Computed values

formula & space group & case & theory & remark & result \\
\hline
CaLa3InSnGe4 & Pm & - & r2SCAN & - & near-Fermi-level density of states (DOS, window half-width ≈ 0.4 eV) 0.397 states/eV per atom; mixing enthalpy with respect to P4/m La$_4$InSnGe$_4$ and P4/m Ca$_4$InSnGe$_4$ -9.335 meV/atom \\
ordered Hf$_{0.5}$Zr$_{0.5}$N & Pmmn, no. 59 & - & vdW-DF2 & - & near-Fermi-level density of states (DOS, window half-width ≈ 0.4 eV) 0.263 states/eV per atom \\
In6 Ir1 S1 Se2 & P1, no. 1 & selenium-site bromine (Br$_{\mathrm{Se}}$) (5-fold site), sublattice concentration 1/6 & SG4 & doubtful: the average over energy may be far from the value at the Fermi level itself, and can even change the other way & near-Fermi-level density of states (DOS, window half-width ≈ 0.4 eV) 0.194 states/eV per atom \\
Sc2 Y1 & P$\bar{3}$m1, no. 164 & yttrium-site zirconium (Zr$_{\mathrm{Y}}$), sublattice concentration 1/9 & HSE06 & - & near-Fermi-level density of states (DOS, window half-width ≈ 0.4 eV) 1.285 states/eV per atom \\
V5CuSi2 & P-4m2 & - & GAM & doubtful: the average over energy may be far from the value at the Fermi level itself, and can even change the other way & near-Fermi-level density of states (DOS, window half-width ≈ 0.4 eV) 0.865 states/eV per atom \\
Co4 Mo1 Ta1 & C2/m, no. 12 & neutral antisite molybdenum on the cobalt sublattice (Mo$_{\mathrm{Co}}$) (site 1 of 3), 36-atom host supercell & PBEsol & doubtful: it relaxed to a cell whose proportions differ from the given one's by over 8% & near-Fermi-level density of states (DOS, window half-width ≈ 0.4 eV) 1.341 states/eV per atom; net magnetic moment of the simulation cell (spin only) 0.001 Bohr magnetons; largest atomic spin magnetic moment 0.000 Bohr magnetons \\
Nb4VN5 & P-6m2 & C substituting for N (site 2 of 3), 1 in 20 & r2SCAN-L & - & near-Fermi-level density of states (DOS, window half-width ≈ 0.4 eV) 0.236 states/eV per atom \\
As4 Y3 Zr1 & Cmmm, no. 65 & - & HISS & - & near-Fermi-level density of states (DOS, window half-width ≈ 0.4 eV) 0.200 states/eV per atom \\
Ga1 N1 Zr2 & R3m, no. 160 & - & PBEsol & - & near-Fermi-level density of states (DOS, window half-width ≈ 0.4 eV) 0.382 states/eV per atom \\
Ti2VC & P63/mmc & neutral C vacancy, 32-atom cell & HSE06 & doubtful: the cells may differ in a second way, such as a distortion that only some of them made, so their differences needn't come from the stated change & near-Fermi-level density of states (DOS, window half-width ≈ 0.4 eV) 0.661 states/eV per atom \\
Ni2 Ru1 W1 & P4/mmm, no. 123 & ruthenium-site platinum (Pt$_{\mathrm{Ru}}$), sublattice concentration 1/8 & PBEsol & - & near-Fermi-level density of states (DOS, window half-width ≈ 0.4 eV) 0.806 states/eV per atom \\
Hf1 N2 Nb1 Zr1 & R3m, no. 160 & - & r2SCAN & - & near-Fermi-level density of states (DOS, window half-width ≈ 0.4 eV) 0.342 states/eV per atom \\
NbRh3 & Pm-3m & Si substituting for Rh, 4.17% Si & HSE06 & - & near-Fermi-level density of states (DOS, window half-width ≈ 0.4 eV) 0.377 states/eV per atom \\
La2 Ni3 P4 & P$\bar{4}$m2, no. 115 & - & PBEsol & - & near-Fermi-level density of states (DOS, window half-width ≈ 0.4 eV) 0.404 states/eV per atom \\
In3 La2 Mg1 Zn4 & C222, no. 21 & - & LDA & - & near-Fermi-level density of states (DOS, window half-width ≈ 0.4 eV) 0.384 states/eV per atom \\
S2 Sb1 Sc4 & P2$_1$/m, no. 11 & - & MS-PBEl & - & near-Fermi-level density of states (DOS, window half-width ≈ 0.4 eV) 0.533 states/eV per atom \\